TaTi$_{3}$Si$_{4}$ in Pmmm was studied in r²SCAN, where its electronic DOS in a window of about ±0.2 eV centered on the Fermi energy equals 0.560 states/eV per atom.

B2 PdCu in Pm-3m (at 6 GPa) was studied in revPBE (remark: doubtful), where its electronic DOS in a window of about ±0.2 eV centered on the Fermi energy equals 0.649 states/eV per atom.

TiWGe in P-62m (at 3 GPa) was studied in r²SCAN, where its electronic DOS in a window of about ±0.2 eV centered on the Fermi energy equals 0.763 states/eV per atom.

Within AM05, Ta$_{3}$W$_{5}$ in Pmmm is found to have an electronic DOS in a window of about ±0.2 eV centered on the Fermi energy of 0.498 states/eV per atom.

RuPt$_{3}$GeSi$_{3}$ in Pm was studied in GGA-PBE, where its electronic DOS in a window of about ±0.2 eV centered on the Fermi energy equals 0.214 states/eV per atom.

Within LDA, VPtNi in Imm2 is found to have an electronic DOS in a window of about ±0.2 eV centered on the Fermi energy of 0.767 states/eV per atom and an average band velocity magnitude at E$_{F}$ of 3.728 10⁵ m/s.

Within LDA, WGeSi in Cm (+2% biaxial strain in the (001) plane, other dimensions held) is found to have an electronic DOS in a window of about ±0.2 eV centered on the Fermi energy of 0.223 states/eV per atom.

Within BLYP, WMoN$_{2}$ in P-6m2 (-2% biaxial strain in the (0001) plane) is found to have an electronic DOS in a window of about ±0.2 eV centered on the Fermi energy of 0.598 states/eV per atom, an average band velocity magnitude at E$_{F}$ of 5.787 10⁵ m/s, an E(ε) − E(0) of 16.66 meV atom⁻¹ and a half-trace of the in-plane stress tensor (compression negative) of -12.53 GPa.